First-principles data

bilayer with MgPSe3 on top of In2Se3-down
functional: r²SCAN+rVV10
interface binding energy: 11.8 meV/Å²
van der Waals gap: 3.58 angstrom
interface dipole barrier: -0.0279 eV

film of NaCl(100) on Ca3WO6(001)
functional: r²SCAN+rVV10 with HSE06 band edges
valence band discontinuity ΔEv (positive if higher in NaCl): -0.901 eV
conduction band discontinuity ΔEc (positive if higher in NaCl): 1.17 eV

I4/mcm CuAl2(110) on F-43m ZnSe(100)
functional: r²SCAN+rVV10
remark: this method failed a lab check: work of separation
work of separation per unit area: 0.969 J m-2

film of Bi2Te3(0001) on LaAsTe(001)
functional: r²SCAN+rVV10 with HSE06 band edges
valence band discontinuity ΔEv (positive if higher in Bi2Te3): -0.761 eV
conduction band discontinuity ΔEc (positive if higher in Bi2Te3): -0.954 eV